Calculated properties

Crystal	Space group	Functional	Remark	Result
orthorhombic Mn₃AlB₄	Pmmm	SevenNet-l3i5 (machine-learned potential)	doubtful: it relaxed to a cell whose proportions differ from the given one's by over 8%	bulk modulus 226 GPa
hexagonal Hg₂NCl	P6₃/mmc	HSE06	-	volume 26.6 Å³/atom